Simulation summary

Q: What does r2SCAN give for a (001) slab of orthorhombic CuScZrS4 (space group Imma) (outermost layer half a plane of Cu, subsurface Zr2S4)?
A: The electron work function is 4.40 eV.

In experiments on HfSi2 (Cmcm), the work function is 4.51 eV (298 K).
Task: estimate the r2SCAN result for a (001) slab of C49 HfSi2 (outermost layer HfSi2, subsurface HfSi2).
Answer: electron work function 4.37 eV

Task: estimate the r2SCAN result for a (10-10) slab of trigonal CaAgAu2Ga2 (space group P-3m1) (outermost layer half a plane of CaAg, subsurface AuGa).
Answer: electron work function 3.62 eV

Q: What does r2SCAN give for the (010) surface of SrIrSi2 (space group Cmcm) (ending in half a plane of Sr over Ir)?
A: The electron work function is 2.30 eV.

Task: estimate the r2SCAN result for a (111) slab of cubic Li3Pd (space group Fm-3m) (outermost layer Li, subsurface Pd).
Answer: electron work function 2.75 eV

Q: What does r2SCAN give for a (101) slab of tetragonal LaAg8Al4 (space group I4/mmm) (outermost layer LaAg2Al2, subsurface Ag)?
A: The electron work function is 3.71 eV.

Task: estimate the r2SCAN result for the (101) surface of Sr3Fe2O7 (space group I4/mmm) (ending in FeO over O and Sr).
Answer: electron work function 3.97 eV

Task: estimate the r2SCAN result for the (01-12) surface of MgB9N (space group R-3m) (ending in 4 B over 2 B).
Answer: electron work function 5.65 eV

Q: What does r2SCAN give for a (0001) slab of hexagonal MnNb3S6 (space group P6322) (outermost layer 3 S, subsurface 3 Nb)?
A: The electron work function is 6.10 eV.

Q: What does r2SCAN give for a (001) slab of orthorhombic Sr3Pd3Zn (space group Cmcm) (outermost layer half a plane of Zn, subsurface Pd)?
A: The electron work function is 3.11 eV.

Q: What does r2SCAN give for a (021) slab of orthorhombic Ba4Ir3O10 (space group Cmce) (outermost layer BaO, subsurface Ba)?
A: The electron work function is 2.57 eV.

Task: estimate the r2SCAN+rVV10 result for a (13-2) slab of monoclinic ordered AgTe0.5Se1.5 (space group Cc) (outermost layer Ag2TeSe3, subsurface Ag2TeSe3).
Answer: electron work function 5.11 eV

Q: What does r2SCAN give for the (101) surface of Ag6SiO4(SO4) (space group I41/amd) (ending in O over 2 Ag, 2 O and SiO)?
A: The electron work function is 5.33 eV.

Q: What does r2SCAN give for a (101) slab of tetragonal URuSb2 (space group P4/nmm) (outermost layer Sb, subsurface RuSb)?
A: The electron work function is 4.37 eV.

Task: estimate the r2SCAN result for a (111) slab of cubic Co2AlSi (space group Fm-3m) (outermost layer half a plane of Co, subsurface Al).
Answer: electron work function 4.22 eV

Q: What does r2SCAN give for a (010) slab of orthorhombic Mn5Co6Ga (space group Cmmm) (outermost layer Mn2Co2, subsurface Mn2Co2)?
A: The electron work function is 4.35 eV.

Q: What does r2SCAN give for a (011) slab of orthorhombic ordered Hf1.5Ti0.5Sb (space group Immm) (outermost layer half a plane of Sb, subsurface Hf)?
A: The electron work function is 4.14 eV.

Task: estimate the r2SCAN result for a (111) slab of cubic NbCoIrZn (space group F-43m) (outermost layer half a plane of Co, subsurface Zn).
Answer: electron work function 4.25 eV

Q: What does r2SCAN give for a (01-12) slab of rhombohedral TaCo3 (space group R-3m) (outermost layer 2 Co, subsurface TaCo)?
A: The electron work function is 4.88 eV.

In the lab, SrRuO3 (perovskite, Pnma) shows a work function of 5.2 eV.
Task: estimate the r2SCAN result for a (10-11) slab of rhombohedral SrRuO3 (space group R-3c) (outermost layer half a plane of SrO, subsurface O).
Answer: electron work function 3.87 eV

Task: estimate the r2SCAN result for a (111) slab of cubic TaW (space group Pm-3m) (outermost layer W, subsurface Ta).
Answer: electron work function 4.06 eV

Task: estimate the r2SCAN+U result for a (01-12) slab of rhombohedral CoPtO2 (space group R-3m) (outermost layer O, subsurface CoPt).
Answer: electron work function 4.99 eV

Task: estimate the r2SCAN result for the (110) surface of GeMoO4 (space group I41md) (ending in half a plane of O over half a plane of O and GeMo).
Answer: electron work function 5.43 eV

Task: estimate the r2SCAN result for a (001) slab of triclinic BaFe2IrO6(O2) (space group P-1) (outermost layer O, subsurface FeO).
Answer: electron work function 5.68 eV

Task: estimate the r2SCAN result for a (001) slab of orthorhombic Co4Ir5 (space group Immm) (outermost layer 3 Ir, subsurface Co2Ir).
Answer: electron work function 5.49 eV

Task: estimate the r2SCAN result for a (110) slab of cubic BaLaRh4 (space group F-43m) (outermost layer 2 Rh, subsurface BaLaRh2).
Answer: electron work function 2.98 eV

Task: estimate the r2SCAN+rVV10 result for a (0001) slab of rhombohedral InIrSe3 (space group R-3) (outermost layer half a plane of In, subsurface 3 Se).
Answer: electron work function 4.95 eV

Q: What does r2SCAN give for a (111) slab of L12 Fe3Ge (outermost layer Fe3Ge, subsurface Fe3Ge)?
A: The electron work function is 4.65 eV.

Task: estimate the r2SCAN result for a (111) slab of LuRh2 Laves phase (outermost layer 3 Rh, subsurface Lu).
Answer: electron work function 5.12 eV

Task: estimate the r2SCAN result for the (101) surface of MgNbPd6 (space group P4/mmm) (ending in 2 Pd over NbPd).
Answer: electron work function 4.34 eV

Task: estimate the r2SCAN result for the (021) surface of CaBi2O5 (space group Cmcm) (ending in half a plane of O over Ca).
Answer: electron work function 5.34 eV

Task: estimate the r2SCAN result for a (011) slab of orthorhombic TaNb11 (space group Immm) (outermost layer half a plane of Nb, subsurface Nb, Nb, Nb, Nb, Nb and Ta).
Answer: electron work function 3.78 eV